First-principles data

compound	case	functional	remark	average atoms-in-molecules (AIM) charge per cation in cation layer 1 [e]	average atoms-in-molecules (AIM) charge per cation in cation layer 2 [e]	average atoms-in-molecules (AIM) charge per cation in cation layer 3 [e]	average atoms-in-molecules (AIM) charge per cation in cation layer 4 [e]	average atoms-in-molecules (AIM) charge per cation in cation layer 5 [e]	average atoms-in-molecules (AIM) charge per cation in cation layer 6 [e]
a shorted capacitor of tetragonal (P4mm) BaTiO3 (001) between Pt(001) electrodes	17 cation planes thick, ending in TiO2, fcc Pt strained to fit the film, abrupt single-domain model, with Hf in place of all the outermost cations at its top interface, polarized toward the top interface, planes counted from the interface that the polarization points away from	r2SCAN+rVV10	not checked against measurements	2.18	1.57	2.28	1.56	2.29	1.56
Ir(001)/P4mm-PbZr0.5Ti0.5O3(001)/Ir(001) junction in short circuit	17 cation planes thick, ending in PbO, ordered alloy, fcc Ir strained to fit the film, abrupt single-domain model, planes counted from the interface that the polarization points away from	r2SCAN+rVV10	not checked against measurements	1.38	2.44	1.40	2.45	1.40	2.45
polar Pca2_1 Hf0.5Zr0.5O2(001) slab between the (110) faces of two tungsten electrodes shorted together	8 cation planes thick, ordered alloy, bcc W strained to fit the film, abrupt single-domain model, polarization counted from cubic fluorite, with Sr in place of all the outermost cations and 1 O removed for each outermost cation at its top interface, polarized toward the top interface, planes counted from the interface that the polarization points away from	r2SCAN+rVV10	not checked against measurements; the film became distorted at an interface	2.46	2.67	2.67	2.67	2.67	2.66
polar Pca2_1 HfO2(111) slab between the (0001) faces of two ruthenium electrodes shorted together	6 cation planes thick, hcp Ru strained to fit the film, abrupt single-domain model, polarization counted from cubic fluorite, with 1/2 O added and 1/2 H added for each outermost cation at its top interface, polarized toward the top interface, planes counted from the interface that the polarization points away from	r2SCAN+rVV10	not checked against measurements	2.57	2.66	2.66	2.66	2.66	2.61
short-circuited TaN(111)/Hf0.5Zr0.5O2(001)/TaN(111) capacitor with a polar Pca2_1 film and Ta-terminated electrodes	8 cation planes thick, ordered alloy, rock-salt TaN strained to fit the film, abrupt single-domain model, polarization counted from cubic fluorite, with 1/2 O removed and 1/2 N added for each outermost cation at its top interface, polarized toward the top interface, planes counted from the interface that the polarization points away from	r2SCAN+rVV10	not checked against measurements; an electrode reconstructed	2.26	2.66	2.67	2.67	2.67	2.66
IrAl(110)/Pca2_1-HfO2(001)/IrAl(110) heterostructure under short-circuit boundary conditions	8 cation planes thick, CsCl-type IrAl strained to fit the film, abrupt single-domain model, polarization counted from cubic fluorite, polarized from bottom to top, with one O moved from the film's outermost layer into the electrode at the bottom interface, one per 79 Å², neutral cell, planes counted from the interface that the polarization points away from	r2SCAN+rVV10	not checked against measurements	2.50	2.66	2.65	2.65	2.66	2.66
short-circuited TiN(111)/Hf0.5Zr0.5O2(001)/TiN(111) capacitor with a polar Pca2_1 film and Ti-terminated electrodes	8 cation planes thick, ordered alloy, rock-salt TiN strained to fit the film, abrupt single-domain model, polarization counted from cubic fluorite, with Nb in place of the metal of the electrode's first plane at its top interface, polarized away from the top interface, planes counted from the interface that the polarization points away from	r2SCAN+rVV10	not checked against measurements; the film became distorted at an interface	2.28	2.67	2.67	2.67	2.67	2.63
wurtzite-type ZnO(0001) layer contacted on both sides by grounded RuAl(110) electrodes	8 cation planes thick, CsCl-type RuAl strained to fit the film, abrupt single-domain model, planes counted from the interface that the polarization points away from	r2SCAN+rVV10	not checked against measurements; the electrode is strained by up to 6.2%; an electrode reconstructed	1.22	1.26	1.26	1.27	1.27	1.26
polar Pca2_1 ZrO2(001) slab between the (0001) faces of two ruthenium electrodes shorted together	8 cation planes thick, hcp Ru strained to fit the film, abrupt single-domain model, polarization counted from cubic fluorite, polarized from bottom to top, with one O moved from the film's outermost layer into the electrode at the bottom interface, one per 80 Å², neutral cell, planes counted from the interface that the polarization points away from	r2SCAN+rVV10	not checked against measurements; the electrode is strained by up to 5.5%	2.54	2.68	2.68	2.68	2.68	2.68
a shorted capacitor of wurtzite AlN (0001) on Pt(111) and under Ti-ended TiN(111)	8 cation planes thick, fcc Pt and rock-salt TiN strained to fit the film, abrupt single-domain model, polarized toward the top interface, planes counted from the interface that the polarization points away from	r2SCAN+rVV10	not checked against measurements; an electrode reconstructed	2.40	2.40	2.40	2.40	2.40	2.40
Ni(001)/P4mm-PbZr0.5Ti0.5O3(001)/Ni(001) junction in short circuit	16 cation planes thick, ending in (Zr,Ti)O2 below and PbO above, ordered alloy, fcc Ni strained to fit the film, single domain, polarized toward the top interface, planes counted from the interface that the polarization points away from	r2SCAN+rVV10	not checked against measurements	2.37	1.41	2.46	1.40	2.46	1.40
short-circuited RuO2(100)/Hf0.5Zr0.5O2(001)/RuO2(100) capacitor with a polar Pca2_1 film and O-terminated electrodes	10 cation planes thick, ordered alloy, rutile RuO2 strained to fit the film, abrupt single-domain model, polarization counted from cubic fluorite, planes counted from the interface that the polarization points away from	r2SCAN+rVV10	not checked against measurements	2.66	2.67	2.67	2.67	2.67	2.67
a shorted capacitor of wurtzite Al0.67Sc0.33N (0001) between Ru(0001) electrodes	8 cation planes thick, ordered alloy with zigzag chains of the rarer cation, hcp Ru strained to fit the film, abrupt single-domain model, with 1/3 N removed for each outermost cation at its top interface, polarized toward the top interface, planes counted from the interface that the polarization points away from	r2SCAN+rVV10	not checked against measurements	2.20	2.23	2.23	2.23	2.23	2.23
wurtzite Zn0.67Mg0.33O(0001) film sandwiched between Ta-terminated TaC(111) electrodes under short-circuit conditions	8 cation planes thick, ordered alloy with zigzag chains of the rarer cation, rock-salt TaC strained to fit the film, single domain, planes counted from the interface that the polarization points away from	r2SCAN+rVV10	not checked against measurements; an interface reacted	1.00	1.40	1.41	1.41	1.41	1.41